## hexagonal Ti3Se4 (space group P6_3/m), Mo atom occupying a Ti lattice site, 1/12 substitution
r2SCAN meta-GGA results
remark: doubtful: the average over energy may be far from the value at the Fermi level itself, and can even change the other way
density of states within about 0.4 eV of the Fermi energy: 0.594 states/eV per atom

## FeIr2Co4 (space group Amm2)
GGA-PBEsol results
calculated E_gap: 0.00 eV

## orthorhombic Ti2ZnO(001) surface (space group Cmcm), d_slab = 10.3 Å
HSE12s results
E_vac − E_F: 3.65 eV

## tetragonal V5MoSi2 (space group P-4m2), Zr atom occupying a vanadium lattice site (site 1 of 2), 1/20 substitution
r2SCAN meta-GGA results
density of states within about 0.4 eV of the Fermi energy: 1.005 states/eV per atom